First-principles data

rosiaite-type PbSb2O6(11-20) surface (10.8 Å thick film) was studied in DFT (PBE), where its E_surf equals 0.92 J/m^2.
α-quartz SiO2(0001) surface (5.5 Å thick film) was studied in WC (remark: doubtful: it includes the strain energy of another functional's geometry), where its E_surf equals 2.41 J/m^2. Experiment gives SiO2 (quartz, P3121) a mean surface energy of 0.78 J/m² (powder).
Within DFT (PBE), ordered Ga0.5Al0.5N(010) surface (space group Cm) (7.9 Å thick film) is found to have an E_surf of 1.93 J/m^2.
Within DFT (PBE), LiCaMg2(110) surface (space group P4/mmm) (10.2 Å thick film) is found to have an E_surf of 0.56 J/m^2.